Computed values

* hydroxylated monoclinic HfO2(-111), with 2.3 terminal OH and 2.3 bridging OH per nm², band of the antisymmetric Mo-O stretch of O bonded to Hf and Mo (one mode per cell) at the reacting site after the step O-MoO2Cl* + H2O → O-MoO2(OH)* + HCl (earlier: MoO2Cl2 binds at O-H and loses Cl as HCl), 1.3 nm² cell: rev-vdW-DF2 (remark: not checked against measurements; the product may have lower forms) infrared band strength per cell for out-of-plane polarisation 3.4 km/mol
* the reaction Zr(N(CH3)2)3(Cp)* → Zr(N(CH3)2)3* + (Cp)* on Si-terminated ZrSi2(021) (axes c < a < b): optB88-vdW//rev-vdW-DF2 (remark: the same calculation in rev-vdW-DF2 missed its lab check; the path may rise further; only an estimate, as no saddle converged) activation energy from the adsorbed reactant 1.01 eV, transition-state energy relative to the gas-phase reactant -0.48 eV
* wurtzite GaN (space group P63mc), Ir on Ga's site, charge +1, spin 1/2, about Cs symmetry, nucleus: Ga with 4 N at 1.94 to 1.99 Å, 3.25 Å from the atom with the most spin, mean of 2 alike: PBEsol on HSE06 geometries (remark: the isotropic part lacks core polarization) ⁶⁹Ga isotropic hyperfine coupling 56.0 MHz, axial hyperfine coupling constant b of ⁶⁹Ga (with A∥ = a + 2b) 3.30 MHz
* Cu3Al (space group Pmmn), free-standing 0.76 nm diameter [100] nanowire, with the a axis shorter than b, 16 atoms per repeat, as Al4Cu12, 300 K, current along the wire: PBEsol on rescaled r²SCAN geometries (remark: not checked against measurements) ballistic conductance at -0.2 eV relative to the Fermi level 8.22 G₀, ballistic conductance at -0.1 eV relative to the Fermi level 6.09 G₀, ballistic conductance at +0.1 eV relative to the Fermi level 6.42 G₀, ballistic conductance at +0.2 eV relative to the Fermi level 6.03 G₀